{"formula": "reaction 26 NiSi(s) + Ni(dmap)2(g) → 27/2 Ni2Si(s) + 1/2 Si3N4(s) + SiO2(s) + 10 SiC(s) + 12 H2(g)", "case": "dmap: 1-dimethylamino-2-propoxide", "xc": "r2SCAN+rVV10//rev-vdW-DF2", "remark": "this method missed its lab check, putting depositions too far uphill", "reaction energy (electronic) [eV]": -8.99, "free energy of reaction, ΔG_r, at 200 °C and a partial pressure of 1 bar for each gas [eV]": -17.53, "free energy of reaction, ΔG_r, at 300 °C and a partial pressure of 1 bar for each gas [eV]": -18.79, "free energy of reaction, ΔG_r, at 400 °C and a partial pressure of 1 bar for each gas [eV]": -20.03}